Computed values

Compound	Space group	System	Functional	Result
SrLaTa2O3N3	P1, #1	-	r2SCAN	occupation n_5d per La atom 1.2; barycentre of the filled part of the La 5d band referenced to the valence band edge Ev -3.38 eV; occupation n_4f per La atom 0.2; barycentre of the filled part of the La 4f band referenced to the valence band edge Ev -2.24 eV; occupation n_5d per Ta atom 2.5; barycentre of the filled part of the Ta 5d band referenced to the valence band edge Ev -4.12 eV
C5H9NO5Rh	P-1, #2	-	HSE06	calculated minimum direct energy gap 3.94 eV; calculated band gap including spin-orbit coupling 3.88 eV
FeH2P3O10	P2_1/c, #14	-	r2SCAN+U	C44 27.9 GPa; C55 20.7 GPa; C66 33.2 GPa; C15 -10.2 GPa; C25 1.0 GPa; C35 -12.4 GPa
Ca2NiIO6	P2_1/c, #14	-	r2SCAN+U	ωp 0.90 eV; rms band velocity at the Fermi level 2.17 ×10⁵ m/s; ρλ 143 ×10⁻¹⁶ Ω m²; minimum plasma frequency 0.82 eV; Drude plasma energy (maximum over directions) 1.00 eV; ρ × λ (best axis) 121 ×10⁻¹⁶ Ω m²
Ba2PdZn3Sn4	P-4m2	-	r2SCAN	average atomic basin volume of barium from Bader analysis 27.3 Å^3; average atomic basin volume of palladium from Bader analysis 24.1 Å^3; average atomic basin volume of zinc from Bader analysis 19.6 Å^3; average atomic basin volume of tin from Bader analysis 28.9 Å^3
Ca6Se5	C2/m, #12	-	r2SCAN+rVV10	C46 6.4 GPa
LaAlNpO6	P-31c, #163	237Np Mössbauer parameters	r2SCAN	neptunium isomer shift referenced to NpAl2 -62 mm/s
Al2WO6	P-31m, #162	-	r2SCAN	mn* parallel to the (001) plane 2.0 mₑ; electron mass parallel to the c-axis 3.3 mₑ